According to hybrid DFT (HSE06), the W_{Hf}-Si_{Hf} associate in monoclinic hafnium dioxide (charge 0, spin 1, about C1 symmetry, nucleus: Hf with 7 O at 2.03 to 2.30 Å, 3.32 Å from the atom with the most spin) (remark: hardly checked against measurements for such a metal; the isotropic part lacks core polarization) has a ¹⁷⁷Hf A-tensor eigenvalue of smallest magnitude of 9.31 MHz, a hafnium-177 hyperfine interaction tensor eigenvalue with the middle absolute value of 9.71 MHz and a hafnium-177 hyperfine interaction tensor eigenvalue farthest from zero of 10.5 MHz. At the hybrid DFT (HSE06) level, Hf on Si's site next to Zr on Si's site in alpha-quartz SiO2 (space group P3221) (charge +1, spin 1/2, about C1 symmetry, nucleus: Hf with 4 O at 1.90 to 2.08 Å, part of the defect, 2.08 Å from the atom with the most spin) (remark: the isotropic part lacks core polarization) shows a ¹⁷⁷Hf A-tensor eigenvalue of smallest magnitude of -17.4 MHz, a hafnium-177 hyperfine interaction tensor eigenvalue with the middle absolute value of -29.7 MHz and a hafnium-177 hyperfine interaction tensor eigenvalue farthest from zero of -31.2 MHz. At the hybrid DFT (HSE06) level, the Y_{Zr}-C_{O} associate in ordered Hf0.5Zr0.5O2 (space group Pc) (polar orthorhombic phase, Hf and Zr in alternate (001) planes, charge +2, spin 1/2, on the O site with 2 Hf and 2 Zr at a mean 2.19 Å, about C1 symmetry, nucleus: Hf with 7 O at 2.03 to 2.27 Å, 3.23 Å from the atom with the most spin) (remark: the isotropic part lacks core polarization) shows a ¹⁷⁷Hf A-tensor eigenvalue of smallest magnitude of 27.7 MHz, a hafnium-177 hyperfine interaction tensor eigenvalue with the middle absolute value of 28.2 MHz and a hafnium-177 hyperfine interaction tensor eigenvalue farthest from zero of 33.6 MHz. At the hybrid DFT (HSE06) level, the Ti_{Hf}-P_{Si} associate in HfSiO4 (hafnium orthosilicate) (space group I4_1/amd) (charge 0, spin 1/2, about C2v symmetry, nucleus: Hf with 8 O at 2.11 to 2.27 Å, 3.71 Å from the atom with the most spin, mean of 2 alike) (remark: hardly checked against measurements for such a metal; the isotropic part lacks core polarization) shows a ¹⁷⁷Hf A-tensor eigenvalue of smallest magnitude of 3.07 MHz, a hafnium-177 hyperfine interaction tensor eigenvalue with the middle absolute value of 3.22 MHz and a hafnium-177 hyperfine interaction tensor eigenvalue farthest from zero of 4.14 MHz.